Compound & System & Functional & Remark & Result \\
\hline
the aqueous cleavage of the Ge-Si bond of GeH(GeH3)2-SiH3 (a cluster model of SiGe) by OH⁻ & 3 further explicit waters, etchant at 1 mol/L, direct path with no adduct & r2SCAN-D4/SMD//B3LYP-D4 & this method missed its lab check; no saddle was found, so a constrained structure stands in for it & Gibbs free energy change from the isolated reactants to the first transition state, where the germanium–oxygen bond forms and the germanium–silicon bond breaks, at 25 °C 126.0 kJ mol⁻¹ \\
aqueous cleavage of the Ti-N bond of Ti(OOH)(OH)2-NHTi(OH)3 (a cluster model of titanium nitride in peroxide) by HO2⁻ (keeping its O-O bond) & 3 further explicit waters, etchant at 1 mol/L, a path on which the metal first binds the new group & ωB97M-V/C-PCM//B3LYP-D4 & this method missed its lab check; no saddle was found, so a constrained structure stands in for it; includes the metal's uptake of water; the metal may hold too few waters; forms with a further bridge, which can be much lower, were left out & Gibbs free energy of the first transition state (Ti-O bond formation) relative to the separated reactants at 25 °C -37.6 kJ mol⁻¹ \\
the aqueous oxidation of the Si-Si bond of SiH(SiH3)2-SiH3 (a cluster model of silicon) by H2O2 & 3 further explicit waters, etchant at 1 mol/L, multistep oxidation & r2SCAN-D4/SMD//B3LYP-D4 & this method missed its lab check; in ωB97M-V/SMD it lies below a neighboring minimum, so is no barrier from that side & Gibbs free energy of the first transition state (Si-O bond formation and 2 H transfers) relative to the separated reactants at 25 °C 82.0 kJ mol⁻¹ \\
Ge–Ge oxidation in Ge(GeH$_3$)$_2$F–GeH$_3$ (Ge cluster model) by HO$_2$⁻(aq) & 3 further explicit waters, etchant at 1 mol/L, multistep oxidation & r2SCAN-D4/SMD//B3LYP-D4 & this method missed its lab check; no saddle was found, so a constrained structure stands in for it; in ωB97M-V/SMD it lies below a neighboring minimum, so is no barrier from that side & Gibbs free energy of the first transition state (Ge-O bond formation) relative to the separated reactants at 25 °C 17.2 kJ mol⁻¹ \\